First-principles data

| crystal | system | method | remark | result |
|---|---|---|---|---|
| bare Ru(0001) surface | reaction C2F3O2* → CF3* + CO2 at a full inhibitor layer of CF3COOH (bound by CF3COOH → C2O2F3* + ½ H2; 6.3 per nm²), 1.57 nm² surface unit cell | rev-vdW-DF2//r²SCAN+rVV10 | r2SCAN+rVV10 missed its lab check on layers' densities and losses; other bonds change too; the gaseous product is hardly bound there | reaction energy (to the adsorbed products) 1.53 eV |
| AlN(101̄0) with adsorbed NH₂ (one per top Al) and H (one per top N) | reaction N-AlMe2* + H → N-AlMe* + CH4 (ligand's removal by a hydrogen atom; following N-H* + AlMe3 → N-AlMe2* + CH4; the grafted Al is bonded to one N and one NH2 of the surface), surface cell area 0.93 nm² | transition-state theory on HSE06-D3(BJ)//r²SCAN+rVV10 | not checked against measurements | log10 of the rate of crossing the barrier in s⁻¹ (from the gas at 1 Torr, per free site, 100 °C) -5.6; log10 of the rate of crossing the barrier in s⁻¹ (from the gas at 1 Torr, per free site, 200 °C) -3.3; log10 of the rate of crossing the barrier in s⁻¹ (from the gas at 1 Torr, per free site, 300 °C) -1.8; log10 of the rate of crossing the barrier in s⁻¹ (from the gas at 1 Torr, per free site, 400 °C) -0.7 |
| gaseous RhBr(CO)3 | name: bromotricarbonylrhodium | B2GP-PLYP-D3(BJ)//ωB97X-D3(BJ) | not checked against measurements | vertical ionization energy 9.35 eV; adiabatic ionization energy 9.25 eV; vertical electron affinity 1.08 eV; adiabatic electron affinity 1.78 eV; anion vertical detachment energy 2.67 eV |
| perovskite SrHfO₃:Ba (6 Ba_Sr per 8 f.u.) | one quasi-random cell, stress-free, space group Pmma, pseudocubic axes a ≤ b ≤ c | LDA | the same calculation in r2SCAN+rVV10 missed its lab check; its symmetry isn't settled | soft-mode frequency along a 80 cm-1; soft-mode frequency along b 71 cm-1; soft-mode frequency along c 127 cm-1; soft-mode share of the ionic permittivity along a 0.20; soft-mode share of the ionic permittivity along b 0.22; soft-mode share of the ionic permittivity along c 0.20 |